Computed values

SmIr₂Si₂ (I4/mmm, tetragonal) by r2SCAN → mean phonon frequency (Sm) 112 cm-1, mean phonon frequency (Ir) 142 cm-1, mean phonon frequency (Si) 350 cm-1
NaTmS₂ (R3̄m, rhombohedral), temperature: 600 K by r2SCAN → median speed (heat carriers along the best direction) 1.7 km/s, median lifetime (heat carriers along the best direction) 4.0 ps